Calculated properties

Q: What does ωB97M-V/C-PCM//B3LYP-D4 give for H3PO4-mediated Sc–N bond scission in the ScN model cluster Sc(OH)2(H2O)-NHSc(OH)2(H2O) in water (3 further explicit waters, etchant at 1 mol/L, a path on which the metal first binds the new group) (remark: this method missed its lab check; the change with temperature is unreliable; rough, as its top isn't a saddle; the metal has fewer neighbors than in many solids, so may react far more easily than its film; the metal may hold too few waters; ωB97M-V's barriers on metals are below measured ones; forms with a further bridge, which can be much lower, were left out)?
A: The log10 of the Eyring rate per bond in s⁻¹ (80 °C, 1 mol/L of etchant) is 3.4 and the log10 of the Eyring rate per bond in s⁻¹ (160 °C, 1 mol/L of etchant) is 4.9.

Q: What does ωB97M-V/C-PCM//B3LYP-D4 give for the aqueous cleavage of the Si-C bond of Si(OH)3-C2H5 (a cluster model of a low-k film, as made or after a plasma) by HF (3 further explicit waters, etchant at 1 mol/L, associative path) (remark: this method missed its lab check; the change with temperature is unreliable)?
A: The log10 of the Eyring rate per bond in s⁻¹ (80 °C, 1 mol/L of etchant) is -12.7.

Q: What does r2SCAN-D4/SMD//B3LYP-D4 give for the aqueous cleavage of the Si-Si bond of SiH2(OH)-SiH2BH3⁻ (a cluster model of boron-doped silicon) by HF (3 further explicit waters, etchant at 1 mol/L, associative path) (remark: this method missed its lab check; the change with temperature is unreliable)?
A: The log10 of the Eyring rate per bond in s⁻¹ (80 °C, 1 mol/L of etchant) is -6.5.

Q: What does LC-ωPBE-D3(BJ)/SMD//B3LYP-D4 give for the aqueous cleavage of the Si-N bond of Si(NH2)2(OH)-NH2 (a cluster model of silicon nitride) by HF with H3O⁺ (3 further explicit waters, etchant at 1 mol/L, its parts already together, associative path) (remark: this method missed its lab check; the change with temperature is unreliable; another path, with a much lower barrier, may be taken instead; ωB97M-V's Si-N barriers are far below those from measured etch rates)?
A: The log10 of the Eyring rate per bond in s⁻¹ (80 °C, 1 mol/L of preassociated etchant) is 5.3.

Task: estimate the r2SCAN-D4/SMD//B3LYP-D4 result for the tin-oxo resist model compound Sn(CH3)(OH)2-OSn(OH)2CH3 undergoing Sn–O cleavage by H3PO4 in aqueous medium (3 further explicit waters, etchant at 1 mol/L, a path on which the metal first binds the new group) (remark: this method missed its lab check; the change with temperature is unreliable; the metal has fewer neighbors than in many solids, so may react far more easily than its film; the metal may hold too few waters; ωB97M-V's barriers on metals are below measured ones; forms with a further bridge, which can be much lower, were left out).
Answer: log10 of the Eyring rate per bond in s⁻¹ (80 °C, 1 mol/L of etchant) 9.3 and log10 of the Eyring rate per bond in s⁻¹ (160 °C, 1 mol/L of etchant) 9.8

Task: estimate the PBE0-D3(BJ)/SMD//B3LYP-D4 result for the splitting of the Si–O linkage of SiF3-OSi(NH2)3 (a molecular model of silicon oxynitride) by the OH⁻ anion in aqueous media (3 further explicit waters, etchant at 1 mol/L, associative path) (remark: this method missed its lab check; the change with temperature is unreliable).
Answer: log10 of the Eyring rate per bond in s⁻¹ (80 °C, 1 mol/L of etchant) 3.6

Task: estimate the r2SCAN-D4/SMD//B3LYP-D4 result for the oxidative attack of H2O2 on the Si–Si bond of the SiGe model cluster SiH2(OH)-Si(SiH3)2GeH3 in aqueous solution (3 further explicit waters, etchant at 1 mol/L, multistep oxidation) (remark: this method missed its lab check; the change with temperature is unreliable).
Answer: log10 of the Eyring rate per bond in s⁻¹ (80 °C, 1 mol/L of etchant) 2.1

Q: What does r2SCAN-D4/SMD//B3LYP-D4 give for the aqueous-phase reaction of HO2⁻ with the silicon cluster model Si(SiH3)2(OH)-SiH3 that breaks the Si–Si bond but not the O–O bond (3 further explicit waters, etchant at 1 mol/L, associative path) (remark: this method missed its lab check; the change with temperature is unreliable)?
A: The log10 of the Eyring rate per bond in s⁻¹ (80 °C, 1 mol/L of etchant) is 4.3.

Q: What does LC-ωPBE-D3(BJ)/SMD//B3LYP-D4 give for neutral hydrolysis of the Zr–N bond of ZrF3-NHZr(OH)3 (a model cluster for the oxidized zirconium nitride surface) in water (3 further explicit waters, in pure water, hydrolysis) (remark: this method missed its lab check; the change with temperature is unreliable; the metal has fewer neighbors than in many solids, so may react far more easily than its film; the metal may hold too few waters; ωB97M-V's barriers on metals are below measured ones; forms with a further bridge, which can be much lower, were left out)?
A: The log10 of the Eyring rate per bond in s⁻¹ (80 °C, in pure water) is 1.2 and the log10 of the Eyring rate per bond in s⁻¹ (160 °C, in pure water) is 3.4.

Task: estimate the r2SCAN-D4/SMD//B3LYP-D4 result for the aqueous cleavage of the Si-Si bond of Si(OH)3-SiH3 (a cluster model of silicon) by water (no further explicit waters, etchant at 1 mol/L, direct path with no adduct) (remark: this method missed its lab check; the change with temperature is unreliable).
Answer: log10 of the Eyring rate per bond in s⁻¹ (80 °C, in pure water) -9.4 and log10 of the Eyring rate per bond in s⁻¹ (160 °C, in pure water) -6.0

Task: estimate the r2SCAN-D4/SMD//B3LYP-D4 result for the breaking of the Si–N bond by two molecules of aqueous HF in a Si(OH)3-NHSiH3 cluster representing silicon nitride (3 further explicit waters, etchant at 1 mol/L, its parts already together, associative path) (remark: this method missed its lab check; the change with temperature is unreliable; ωB97M-V's Si-N barriers are far below those from measured etch rates).
Answer: log10 of the Eyring rate per bond in s⁻¹ (80 °C, 1 mol/L of preassociated etchant) 7.0

Task: estimate the r2SCAN-D4/SMD//B3LYP-D4 result for the breaking of the In-O bond by HF(aq) in indium silicate modeled as the cluster In(OH)2(H2O)-OSi(OH)3 (3 further explicit waters, etchant at 1 mol/L, a path on which the metal first binds the new group) (remark: this method missed its lab check; the change with temperature is unreliable; the metal has fewer neighbors than in many solids, so may react far more easily than its film; the metal may hold too few waters; ωB97M-V's barriers on metals are below measured ones; forms with a further bridge, which can be much lower, were left out).
Answer: log10 of the Eyring rate per bond in s⁻¹ (80 °C, 1 mol/L of etchant) 7.9

Task: estimate the LC-ωPBE-D3(BJ)/SMD//B3LYP-D4 result for the aqueous cleavage of the Si-N bond of SiH(OH)2-NHSiH3 (a cluster model of silicon nitride) by HF (3 further explicit waters, etchant at 1 mol/L, associative path) (remark: this method missed its lab check; the change with temperature is unreliable; ωB97M-V's Si-N barriers are far below those from measured etch rates).
Answer: log10 of the Eyring rate per bond in s⁻¹ (80 °C, 1 mol/L of etchant) 3.9

Task: estimate the LC-ωPBE-D3(BJ)/SMD//B3LYP-D4 result for Si-N bond scission by aqueous HF in Si(NH2)3-NHSi(NH2)3 (a model cluster for Si3N4) (3 further explicit waters, etchant at 1 mol/L, associative path) (remark: this method missed its lab check; the change with temperature is unreliable; probably overstates the barrier, as another protonated group would leave first; ωB97M-V's Si-N barriers are far below those from measured etch rates).
Answer: log10 of the Eyring rate per bond in s⁻¹ (80 °C, 1 mol/L of etchant) 5.5

Task: estimate the r2SCAN-D4/SMD//B3LYP-D4 result for the aqueous cleavage of the In-O bond of In(OH)2(H2O)-OZn(OH)(H2O)2 (a cluster model of an oxide of In, Ga, Zn or Sn, such as IGZO or ITO) by HF with H3O⁺ (3 further explicit waters, etchant at 1 mol/L, its parts already together, a path on which the metal first binds the new group) (remark: this method missed its lab check; the change with temperature is unreliable; the metal has fewer neighbors than in many solids, so may react far more easily than its film; the metal may hold too few waters; ωB97M-V's barriers on metals are below measured ones; forms with a further bridge, which can be much lower, were left out).
Answer: log10 of the Eyring rate per bond in s⁻¹ (80 °C, 1 mol/L of preassociated etchant) 6.9

Task: estimate the ωB97M-V/C-PCM//B3LYP-D4 result for the aqueous cleavage of the Si-Si bond of Si(NH2)3-SiH3 (a cluster model of silicon-rich nitride) by HF (3 further explicit waters, etchant at 1 mol/L, associative path) (remark: this method missed its lab check; the change with temperature is unreliable; probably overstates the barrier, as another protonated group would leave first).
Answer: log10 of the Eyring rate per bond in s⁻¹ (80 °C, 1 mol/L of etchant) 3.1